Computed values

trigonal Mg1 Pb1 Te6 Zn4 (P3m1)
functional: GLLB-SC
orientationally averaged effective hole mass (harmonic average): 0.398 mₑ

Nb2Co2In (P4/mbm), +1.5% uniaxial strain along [100]
functional: DFT (r2SCAN)
lattice constant c: 3.053 Å
ρ_calc: 9.126 g cm⁻³
mean nearest-neighbor separation: 2.584 Å
shortest Nb nearest-neighbour distance: 2.562 Å
first-shell Nb bond distance (max.): 2.611 Å
mean strain normal to the load axis: -0.506 %

Ag3Mn3VSe8 (R-3m)
functional: PBEsol+SOC
net magnetic moment μ: 0.87 μB per atom

orthorhombic lead metaborate (Cccm)
functional: DFT-LDA
volume per atom: 10.7 Å³/atom

trigonal Ba1 Co2 F6 (P-31m)
functional: PBEsol+SOC
net magnetic moment μ: 0.67 μB per atom

rhombohedral Ga1 Mo1 O2 (R-3m)
functional: PET-MAD-S 1.6 (machine-learned potential)
remark: without LO-TO splitting
maximum zone-center phonon frequency (no LO-TO splitting): 649 1/cm

tetragonal Sc3 Y4 (I4/mmm)
functional: optB88-vdW
electronic density of states near the Fermi level (within about 0.2 eV): 1.653 states/eV per atom

trigonal Ba1 K2 Mn1 O8 V2 (P-3m1), (11-20) in-plane biaxial strain of +1%
functional: EV93
theoretical bandgap energy: 1.85 eV